{"formula": "In2TeS", "sg": "Pmn21", "case": "(100) surface, 8.5 Å film", "xc": "PET-MAD-S 1.6 (machine-learned potential)", "specific surface energy [J/m2]": 0.4}
{"formula": "Mg5ZnO6", "sg": "Cm, no. 8", "case": "neutral oxygen vacancy (V_O) (site 5 of 6), pure-element reservoirs, 36-atom supercell", "xc": "DFT-PBEsol", "ΔE_f [eV]": 6.3}